Calculated properties

compound  symmetry  functional  remark  top zone-centre optical mode [1/cm]
Y6WO12  R-3  r2SCAN  without LO-TO splitting  797